1. 1T-tin disulfide: HSE06+D3(BJ) calculated widest gap near the Fermi level 2.334 eV, calculated gap between filled and empty levels 2.334 eV [experiment: band gap 2.17 eV]
2. beryllium cadmium lead arsenide BeCdPb2As4 (space group I-42m, no. 121): vdW-DF3-opt2 density of states within about 0.4 eV of the Fermi level 0.182 states/eV per atom
3. indium aluminum nitride InAl2N3 (space group Cc, no. 9), (010)-oriented surface, 14.6 Å slab: SG4 electron affinity 3.63 eV
4. Au1 Ca1 In4 Ir1 Sr1 (space group P1, no. 1): hybrid DFT (HSE06) density of states within about 0.4 eV of the Fermi level 0.373 states/eV per atom, energy of mixing from Sr2IrAuIn4 and Ca2IrAuIn4 in the Amm2 structure 4.239 meV/atom
5. molybdenum ruthenium nickel silicide Mo2RuNiSi2 (space group R3m, no. 160), neutral Ru monovacancy, cell size N_atoms = 24: hybrid DFT (HSE06) density of states within about 0.4 eV of the Fermi level 0.379 states/eV per atom, spin polarisation near the Fermi level 62.38 %, net spin moment of the cell 3.99 μB, largest spin moment on one atom 0.747 μB
6. BiTeS (space group C2/m), (001) surface, 5.6 Å film: DFT-PBEsol mean distance to the nearest neighbour 2.560 Å, distance between the film's outermost nuclei 2.596 Å, shortest distance between two atoms 2.490 Å
7. Al4 As3 Ga2 Sb3 (space group P3m1, no. 156), neutral Ga antisite on the As site (next to 1 Al and 3 Ga), cell size N_atoms = 48: HISS calculated gap between filled and empty levels 0.000 eV, largest spin moment on one atom 0.341 μB
8. yttrium nickel silicide YNi11Si (space group C2/m, no. 12), neutral Ni monovacancy (next to 8 Ni and 2 Si), cell size N_atoms = 26: DFT (r2SCAN) mean outward shift of the defect site's first shell of neighbours -0.054 Å, largest shift of a host atom 0.100 Å
9. Ge1 Sc2 Te4 (space group P-1, no. 2): hybrid DFT (HSE06) (remark: doubtful: it includes the strain energy of another functional's geometry) formation energy -1.03 eV per atom
10. ordered YSc0.5Ga0.5N2 (space group C2/m, no. 12), (010)-oriented surface, 8.1 Å slab: DFT-PBEsol ionization potential 3.55 eV
11. magnesium actinium oxide MgAc2O4 (space group I4/mmm, no. 139): HISS calculated smallest direct gap 4.749 eV, hole mass (harmonic mean over directions) 1.277 m_e
12. Ti4Rh3 (space group R-3), neutral Ti-on-Rh antisite, 28-atom cell: DFT-PBEsol density of states within about 0.4 eV of the Fermi level 1.002 states/eV per atom
13. Ca4GeS5 (space group I4), (100) surface, 17.7 Å film: DFT (r2SCAN) ionization potential 4.44 eV
14. C1 Hf2 N2 V1 (space group P3m1, no. 156), substitutional Ta on the Hf site (next to 6 N), site fraction 1/8: r2SCAN+SOC (remark: doubtful: the cells may differ in a second way, such as a distortion that only some of them made, so their differences needn't come from the stated change) density of states within about 0.4 eV of the Fermi level 0.358 states/eV per atom
15. magnesium nickel oxide Mg2NiO3 (space group P-3m1, no. 164), (11-20)-oriented surface, 4.5 Å slab: hybrid DFT (HSE06) (remark: doubtful: the run may have ended in a false, metastable or unconverged electronic or spin state) mean distance to the nearest neighbour 1.985 Å, shortest distance between two atoms 1.910 Å
16. WMo2VSe8 (space group P3m1): hybrid DFT (HSE06) density of states within about 0.4 eV of the Fermi level 0.042 states/eV per atom, spin polarisation near the Fermi level 24.19 %, largest spin moment on one atom 1.247 μB
17. As3 Ca6 O2 (space group I4/mmm, no. 139), neutral As monovacancy (8-fold site), cell size N_atoms = 33: r2SCAN+SOC density of states within about 0.4 eV of the Fermi level 0.078 states/eV per atom
18. HgPtCl6 (space group C2/m), sheet, 1 layer: rVV10 cleavage energy 0.31 J/m²
19. zirconium cobalt nickel antimonide Zr2CoNiSb2 (space group Fdd2, no. 43), substitutional Rh on the Co site, site fraction 1/4: PET-OMat-S (machine-learned potential) substitution energy -0.52 eV
20. sodium chromium oxide Na3CrO4 (space group I-42m, no. 121), (100)-oriented surface, 12.5 Å slab: DFT (r2SCAN) work function 3.31 eV
21. mercury zinc selenide HgZn2Se3 (space group Cc, no. 9), (010)-oriented surface, 6.2 Å slab: DFT-PBEsol surface energy 0.33 J/m²
22. Mg2Zn3S4Se (space group I-4m2), (100) surface, 7.8 Å film: HSE12 calculated band gap 3.83 eV
23. Ag2CuTaTe4 (space group P-42m): DFT (r2SCAN) formation energy -0.31 eV per atom
24. pyrite-type palladium diselenide, substitutional Sn on the Pd site, site fraction 1/8: DFT-PBEsol substitution energy 0.74 eV
25. VPd3 (space group Pm-3m): r2SCAN+D3(BJ)-ATM density of states within about 0.4 eV of the Fermi level 0.904 states/eV per atom, spin polarisation near the Fermi level 54.43 %, largest spin moment on one atom 1.847 μB
26. CoPd3Ni4 intermetallic (space group C2/m, no. 12), substitutional Fe on the Co site, site fraction 1/4: DFT (r2SCAN) density of states within about 0.4 eV of the Fermi level 0.973 states/eV per atom, spin polarisation near the Fermi level -69.75 %, net spin moment of the cell 25.94 μB, largest spin moment on one atom 3.317 μB
27. Hf3Zr3GaBi2 intermetallic (space group P-62m, no. 189): DFT-PBEsol formation energy -0.45 eV per atom
28. nickel zinc arsenide NiZnAs (space group F-43m, no. 216), substitutional Pd on the Ni site, site fraction 1/8: DFT (r2SCAN) lattice constant a 5.660 Å, mean distance from the doped site to its 8 nearest neighbours 2.550 Å, change in volume per atom 2.509 %
29. niobium platinum silicide Nb2PtSi2 (space group P4/mbm, no. 127), neutral Si monovacancy, cell size N_atoms = 30: DFT-PBEsol density of states within about 0.4 eV of the Fermi level 0.557 states/eV per atom
30. zirconium tantalum selenide Zr3TaSe8, substitutional P on the Se site (site 4 of 4) in a sheet, 12.5% P substitution: WC density of states within about 0.4 eV of the Fermi level 0.194 states/eV per atom
31. magnesium orthogermanate (space group Fd-3m, no. 227), substitutional Cu on the Ge site, site fraction 1/8: DFT (r2SCAN) net spin moment of the cell 3 μB, largest spin moment on one atom 1.104 μB
32. ordered RuGe0.25Si0.75 (space group P4/mmm, no. 123), (110)-oriented surface, 10.4 Å slab: DFT-PBEsol surface energy 1.80 J/m²